Simulation summary

r2SCAN gives the C_{As}-C_{As} complex in CuAu-I ordered In0.5Ga0.5As in P-4m2 (In and Ga in alternate (001) planes (the real alloy is mostly random), charge +2, atom: In with 2 C at 2.64 to 3.11 Å, 2 As at 2.70 to 2.80 Å and 1 In at 3.07 Å, 2.0 Å from the defect) (remark: leaves out electrons in basins with no nucleus) a ground-state partial charge on indium from Bader analysis of 0.54 e and a change in In Bader charge relative to the perfect crystal of -0.17 e.